Crystal & Space group & Method & Result \\
\hline
Na$_5$FeO$_4$ & Pbca, No. 61 & r2SCAN+U & shortest Fe–O distance 1.88 Å; shortest Na–O distance 2.22 Å \\
Ti$_3$Ni$_{12}$Sb & P4/mmm, No. 123 & r2SCAN meta-GGA & nearest-neighbour spacing d(Ni–Ni) 2.51 Å; shortest Ti–Ni distance 2.51 Å; shortest Ni–Sb distance 2.55 Å \\
La$_2$Cu$_4$AuGa$_3$ & P$\bar{4}$m2, No. 115 & r2SCAN meta-GGA & shortest Cu–Ga distance 2.42 Å; shortest Cu–Au distance 2.55 Å; shortest La–Cu distance 3.27 Å \\
VCoIrZn & F$\bar{4}$3m, No. 216 & r2SCAN meta-GGA & shortest Co–Zn distance 2.55 Å; shortest V–Co distance 2.55 Å; shortest V–Ir distance 2.55 Å \\